Simulation summary

quartz (silicon dioxide) [No. 154], fluorine in an interstitial position (F(i)), C1-symmetric defect with net charge -1 by PBEsol at r2SCAN's lattice → d(F–Si) at the defect 1.716 Å
diamond cubic elemental silicon, fluorine-gold pair (F(i)–Au(Si)), +1 charge state, slightly distorted from C3v to Cs by r²SCAN (remark: further local modes may be missing) → defect bond length d_F-Si from a single-k-point calculation in the 64-site supercell 1.619 Å, net integrated spin magnetization 1 μ_B
4H-carborundum, phosphorus-fluorine pair (PSi–FC), 4H polytype, 0 charge state, C1 symmetry by HSE06 at r2SCAN's lattice → shortest F–Si bond length at the defect 1.598 Å, ⟨d(P–C)⟩ over 3 C neighbors of the defect P 1.854 Å